With binary-encounter-Bethe (BEB) theory on Hartree-Fock orbitals with an ωB97M-V threshold, we obtain for gaseous Ru(C4H6)(CO)2 (name: (butadiene)dicarbonylruthenium) (remark: not checked against measurements; Hartree-Fock's electronic state may differ from DFT's) an electron-impact ionisation rate coefficient for Maxwellian electrons at kT = 2 eV of 6.6e-16 m³/s, an electron-impact ionisation rate coefficient for Maxwellian electrons at kT = 3 eV of 4.4e-15 m³/s, an electron-impact ionisation rate coefficient for Maxwellian electrons at kT = 5 eV of 2.6e-14 m³/s and an electron-impact ionisation rate coefficient for Maxwellian electrons at kT = 10 eV of 1.3e-13 m³/s. With rev-vdW-DF2, we obtain for CH2NH adsorbed on Cu(111) (remark: this method missed its lab check on binding energies) a G_ads (harmonic), 10 Pa, 200 °C of 0.43 eV, a G_ads (harmonic), 10 Pa, 300 °C of 0.66 eV and a G_ads (harmonic), 10 Pa, 400 °C of 0.89 eV. With r2SCAN, we obtain for a selenium substitutional on oxygen in monoclinic indium gallium zinc oxide (InGaZnO4) (P2/m, #10) (ordered-cation model, O site with local environment Ga×2, Zn×2, mean 2.03 Å, N↑ − N↓ equivalent to 0 μB at q = +2 and 1 μB at q = +1) (remark: one charge is never the lowest (negative U); one vibration describes it poorly; such barriers missed their lab check, and real ones can be far lower) a classical barrier for electron capture at charge state +2 (configuration-coordinate diagram) of 0.19 eV. Calculations on CHC* → C2* + H* on Ru(0001) precovered with 11.8 F/nm² (periodic surface cell of 1.02 square nanometres) with RPBE//rev-vdW-DF2 (remark: not checked against measurements; the layer rearranges into a higher form than its reference, and a lower one may exist) yield an energy of reaction with all species adsorbed separately of 1.80 eV. Calculations on the reaction SiBr3I* → SiBr2I* + Br* on Si-terminated ZrSi2(021) (axes c < a < b) with harmonic transition-state theory on optB88-vdW//rev-vdW-DF2 (remark: the same calculation in rev-vdW-DF2 missed its lab check on barriers; the path may rise further; only an estimate, as no saddle converged) yield a decadic logarithm of the forward rate coefficient in s⁻¹ at 200 °C of 11.9, a decadic logarithm of the forward rate coefficient in s⁻¹ at 300 °C of 11.9, a decadic logarithm of the forward rate coefficient in s⁻¹ at 400 °C of 12.0, a log10(k_rev/s⁻¹) at 300 °C, per site at unit coverages of -2.1 and a reactive sticking coefficient at 300 °C (log10) of 0.0. Calculations on the reaction NH3(g) → NH2* + H* (dissociative adsorption; NH2 goes to the Ga atom and H to the N atom) at two bonded surface atoms (bare Ga and bare N) on clean GaN(11-20) (1.14 nm² cell) with r2SCAN+rVV10 (remark: this method missed its lab check on barriers) yield an Ea from the adsorbed state of 1.38 eV, an apparent barrier referenced to separated reactants of -0.39 eV and a reverse activation barrier Ea(rev) of 1.00 eV. Calculations on [Al(C2H5NO2)(OH)(H2O)4]²⁺ = [Al(C2H4NO2)(OH)(H2O)3]⁺ + H2O + H⁺ (aqueous) (ligand, in any protonation state: glycinate) with ωB97M-V/SMD//B3LYP-D4 with 12 explicit outer waters plus a DLPNO-CCSD(T) correction found without them (remark: the same calculation in ωB97M-V/SMD missed its lab check; the method's mean absolute error on like measurements is 1.9 log units) yield a −log Ka at 25 °C of 1.2. Calculations on the reaction O-AlMe(OiPr)* + NH3 → O-Al(NH2)(OiPr)* + CH4 (co-reactant's ligand exchange; following O-H* + AlMe2(OiPr) → O-AlMe(OiPr)* + CH4; the grafted Al is bonded to one O and one OH of the surface) on α-cristobalite SiO2(101) with 4.9 single silanols per nm² (1.63 nm² cell) with ωB97M-V//r2SCAN+rVV10 (remark: not checked against measurements) yield a ΔE_ads before reaction (negative if bound) of -0.79 eV, a reaction energy from separated reactants to separated products of -0.65 eV, an energy of reaction from isolated reactants to isolated products, at the best site identified of -0.90 eV, a reaction energy from separated reactants to adsorbed products, before desorption of -0.82 eV and an energy needed to release the adsorbed product into the gas phase of 0.17 eV.